Simulation summary

1. Ni$_{5}$O$_{8}$ (100) surface (C2/m, #12), film thickness 9.0 Å: r2SCAN meta-GGA (remark: not the ground state) E$_{vac}$ − E$_{CBM}$ 5.0 eV
2. MgSn$_{2}$As$_{2}$ (11$\bar{2}$0) surface (R$\bar{3}$m, #166), film thickness 4.0 Å: DFT (PBEsol) density of electronic states g(E) within roughly 0.2 eV on either side of the Fermi level 0.453 states/eV per atom
3. Ga2SiSe (I-42d), (110) surface, 6.0 Å film: HISS (remark: doubtful: it includes the strain energy of another functional's geometry) surface formation energy 0.8 J/m^2
4. In3AsS2 (Immm), (100) surface, 7.9 Å film: DFT-LDA (remark: doubtful: it includes the strain energy of another functional's geometry) surface formation energy 0.6 J/m^2
5. TiPd$_{4}$Al$_{3}$ (11$\bar{2}$0) surface (R$\bar{3}$m, #166), film thickness 4.3 Å: HSE06 hybrid DFT density of electronic states g(E) within roughly 0.2 eV on either side of the Fermi level 0.572 states/eV per atom
6. Ba$_{2}$IrO$_{6}$ (P6$_{3}$mc, #186), neutral Ba monovacancy (site 1 of 2), supercell size: 54 atoms: BLYP density of electronic states g(E) within roughly 0.4 eV on either side of the Fermi level 0.588 states/eV per atom
7. ordered ZnS$_{0.625}$Se$_{0.375}$ (Pmm2, #25), Br dopant on a Se site (site 2 of 2), 1-in-6 replacement: PET-OMat-S (machine-learned potential) energy of substitution 0.7 eV
8. Pd$_{3}$NiSi$_{4}$ (Pm, #6), Zn dopant on a Si site (site 2 of 4), 1-in-16 replacement: DFT (PBEsol) density of electronic states g(E) within roughly 0.4 eV on either side of the Fermi level 0.268 states/eV per atom
9. LuBiO$_{4}$ (C2/c, #15): HSEsol+SOC theoretical E$_{gap}$ 2.3 eV
10. Ti$_{5}$Al (Cmmm, #65): DFT (PBEsol) mean atomic volume 16 A^3/atom
11. Mg$_{2}$Ni$_{3}$B (R$\bar{3}$m, #166), neutral Ni monovacancy, supercell size: 24 atoms: DFT (PBEsol) density of electronic states g(E) within roughly 0.4 eV on either side of the Fermi level 0.524 states/eV per atom
12. Zr$_{4}$SiC$_{2}$ (Cmcm, #63), B dopant on a C site, 1-in-8 replacement: r2SCAN meta-GGA density of electronic states g(E) within roughly 0.4 eV on either side of the Fermi level 0.469 states/eV per atom